Sr$_{2}$SnTe$_{4}$ (Ama2, #40)
functional: r2SCAN+rVV10
magnetization M: 0.00 μB/atom